Computed values

compound, space group, case, method, remark, defect formation energy [eV]
BaCoSi, P4/nmm, "neutral barium vacancy, 24-atom cell, from the pure elements", r2SCAN, doubtful, 2.3
NbRu5NiAl5, I-4m2, "neutral aluminum vacancy (site 1 of 3), 24-atom cell, from the pure elements", GAM, doubtful: it includes the strain energy of another functional's geometry, 5.7